First-principles data

compound	space group	theory	remark	mean atomic volume [Å³ per atom]
HfWO4	I41md	mBEEF	-	11.7
ordered InAs0.5Sb0.5	Pmc21	r²SCAN	-	31.8
MnPd2PtNi4	P4/mmm	OFR2	-	12.5
Ti8Ir3Cu5	P4mm	SevenNet-0 (machine-learned potential)	-	14.8
CrZn	P4/mmm	PBEsol	not the ground state; doubtful	12.1
Pt2CoSi	Fmmm	PET-OMat-S (machine-learned potential)	-	13.6
CuSn2Zn3O6	P4mm	r2SCAN+D3(BJ)	-	14.9
Ba3Sr3Pb2SbGe3	C2	GAM	-	37.9